{"compound": "CdF4N4Zn", "space_group": "C2/m, #12", "method": "r²SCAN+D3(BJ)", "energy of mixing from ZnN2F2 and CdN2F2 in the C2/m structure [meV/atom]": 7.563}